PBEsol predicts that a 2D slab of FeOCl (remark: not the ground state) has a work function of 6.31 eV. PBE gives Mg4SeTe3 [P3m1] a volume of 32.5 Å³/atom.